Calculated properties

[DFT (r2SCAN)] zinc-blende AlAs, H interstitial adjacent to a substitutional O impurity at the As site, lowest-energy configuration for each charge state (remark: not checked against measurements): relaxation volume at charge +2, Fermi level at the top of the valence band = 3.5 Å³, charge-state +2 relaxation volume, Fermi level pinned to the conduction band edge = -2.8 Å³, lowest (most negative or least positive) strain derivative of the formation energy among defect orientations, (001) biaxial tension, charge state +2, Fermi level at the valence band maximum = -53 meV/%, biaxial strain coefficient of the defect formation energy ((001) plane, tensile positive), highest value over all orientations, charge state +2, Fermi energy at the valence-band edge = 53 meV/%, strain derivative of the defect formation energy for uniaxial stress along [110] (tensile strain positive), charge state +2, EF at the VBM, minimum over defect orientations = -27 meV/%, max ∂E_form/∂ε for [110] uniaxial stress, tension positive, maximum taken over orientations, charge state q = +2, εF = VBM = 69 meV/%
[HISS] molecular N₂ at an interstitial site in a-In-Zn-O (In:Zn atomic ratio 2:1), site beside a cavity, molecular N₂ when q = 0, metal-bonded through only one N, N–In bond length 2.61 Å, n-type limit with EF at the CBM, vs. N₂ gas (remark: a learned potential made the glass; not checked against measurements; without dispersion; one site in one model): energy of formation for charge state 0 = 1.47 eV
[DFT (r2SCAN)] low-density amorphous InGaZnO₄ (5.53 g/cm³), O atom (bonded to 2 In and 1 Ga; 3.64 Å from the defect) at interstitial H (charge +1; as a hydroxyl; nearest metals In at 2.6 Å, In at 2.6 Å, Zn at 2.8 Å, Ga at 3.0 Å and Ga at 3.0 Å) (remark: not checked against measurements; a learned potential made the glass; without the cell's charged background, about 0.2 eV higher per unit of positive charge; with the core hole its sign may differ): initial-state O 1s core-level binding energy shift relative to the O average in the defect-free film = 0.13 eV, initial-state oxygen 1s core-electron binding energy minus that of the same atom without the defect = -0.02 eV
[r2SCAN+rVV10] isolated Ir adatom on Ir(111) with 0.25 ML of Al substituted into the surface layer (remark: not checked against measurements; the added element's arrangement is assumed): surface migration energy by the hopping mechanism, easiest direction = 0.338 eV
[rev-vdW-DF2] reaction CN* → C* + N* on Mo/Si-terminated tetragonal MoSi2(110) (remark: not checked against measurements): ΔEr (each adsorbed species calculated separately) = -1.27 eV
[RPBE//rev-vdW-DF2] reaction RhF6(g) + Al(CH3)3(g) + 3 H2(g) → RhAl(s) + 3 CH3(g) + 6 HF(g) (remark: this method missed its lab check, putting depositions too far uphill): electronic contribution to the reaction energy = -4.47 eV, ΔG_rxn (200 °C, each gas at 1 bar) = -7.12 eV, ΔG_rxn (300 °C, each gas at 1 bar) = -7.70 eV, ΔG_rxn (400 °C, each gas at 1 bar) = -8.27 eV
[r2SCAN+rVV10] WF₆ adsorbed on the clean TiN(100) surface, molecular adsorbate, areal density 0.86 nm⁻² (remark: this method missed its lab check): adsorbate binding energy Eb (more negative = stronger binding) = -3.66 eV
[DFT-PBEsol] Fe in Im-3m, cleavage through a sheet of Ni on Fe sites in the (110) plane, 4.55 Ni per nm² or 1 per 4 primitive cells of the plane, neutral cell, cut between atomic planes 1.97 Å apart: unrelaxed E_sep (opening δ = 0.25 Å) = 0.411 J/m², unrelaxed E_sep (opening δ = 0.45 Å) = 1.072 J/m², unrelaxed E_sep (opening δ = 0.56 Å) = 1.479 J/m², unrelaxed E_sep (opening δ = 0.65 Å) = 1.815 J/m², unrelaxed E_sep (opening δ = 0.9 Å) = 2.695 J/m², unrelaxed E_sep (opening δ = 1.4 Å) = 4.002 J/m²
[r2SCAN+rVV10//rev-vdW-DF2] surface reaction CHCHCHCC_ads → CHCHCH_ads + C2_ads on CoSi₂(111), Si termination (remark: not checked against measurements): ΔEr (each adsorbed species calculated separately) = 0.48 eV
[DFT (r2SCAN)] wurtzite ZnO containing 25 at.% beryllium relative to total cations, film orientation (0001), +1% biaxial strain, Zn₃₆Be₁₂O₄₈ simulation cell, one quasi-random structure (remark: not checked against measurements): piezoelectrically stiffened longitudinal sound velocity along the c axis = 6.86 km/s
[RPBE//rev-vdW-DF2] TiZn16 in Cmcm (remark: not checked against measurements): harmonic formation enthalpy at 298 K = -0.049 eV per atom
[DFT (r2SCAN)] hydrogen diffusion in bulk face-centered cubic aluminum (remark: this method missed its lab check): migration barrier of the interstitial H = 0.21 eV